DFT results

According to PBEsol, zinc-blende AlP has a volumetric mass density of 2.355 g/cm^3, an average nearest-neighbour interatomic distance of 2.368 Å, an a-axis lattice constant of 5.468 Å and a mean bond length between the Al site and its 4 nearest neighbours of 2.368 Å. When it is measured, the density is 2.4 g/cm³ (cubic, 300 K) and a = 5.451 Å (sphalerite, 298 K).

At the PBEsol level, t-ZrO2 (uniaxially strained by +3% along [110]) shows a m_e* of 0.73 m0.